| compound | symmetry | theory | remark | undoped Seebeck coefficient with scattering by density of states (300 K) [μV/K] | undoped Seebeck coefficient with scattering by density of states (600 K) [μV/K] | undoped Seebeck coefficient with scattering by density of states (900 K) [μV/K] |
|---|---|---|---|---|---|---|
| AsTeSe3 | P21/m, no. 11 | r2SCAN with spin–orbit coupling | The undoped crystal's own electrons and holes change the coefficient by 10 μV/K or more up to 10²¹ per cm³ at 300 K, up to 10²¹ at 600 K and up to 10²¹ at 900 K, and the second set's often at heavier doping and lower temperature too. Those values, of which some even have their sign reversed, hang on the overlap, and on giving electrons and holes the same relaxation time. r2SCAN can close a real gap. HSE06 gives these bands no gap | 2 | 9 | 11 |